Computed values

A (0001) slab of aluminum oxide (about 13 Å thick, with In for the outermost Al) was studied in DFT-LDA, where its ionisation energy equals 4.8 eV.

The (001) surface plane of orthorhombic bismuth selenochloride in Pnma (7.8 Å film) was studied in GGA-PBE, where its surface energy σ equals 0.1 J/m^2.

rhombohedral ordered Ge₀.₁Si₀.₉ in R3m was studied in GFN1-xTB (tight binding), where its Hill shear modulus equals 45.40 GPa, its aggregate Young's modulus Y (VRH) equals 115.2 GPa, its elastic stiffness coefficient c11 equals 150.7 GPa and its elastic stiffness coefficient c12 equals 53.36 GPa.

Within DFT-LDA, triclinic AsBCsO₈PZn in P1 is found to have a V/N of 14 A^3/atom.

hexagonal WSnSe₄ (tungsten tin selenide) in P6̄m2 was studied in rev-vdW-DF2, where its a equals 3.518 Å and its lattice parameter c equals 12.96 Å.

trigonal AlAsInSb in P3m1 was studied in GGA-PBE (remark: doubtful: the k-mesh, or the interpolation on it, may be too coarse), where its longitudinal sound velocity vl (polycrystalline) equals 4.103 km/s, its transverse acoustic velocity vT in polycrystalline form equals 2.218 km/s and its θD from elastic constants equals 237.7 K.

The (101̄0) surface plane of trigonal CoNi₂Si₆ (cobalt nickel silicide) in P3̄m1 (6.6 Å film) was studied in DFT-LDA (remark: doubtful), where its density of states N(E) averaged over approximately EF ± 0.2 eV equals 0.531 states/eV per atom.

Within GGA-PBE, the (110) surface plane of Heusler Ag₂LiSn in Fm3̄m (9.3 Å film) is found to have a work function of 4.1 eV.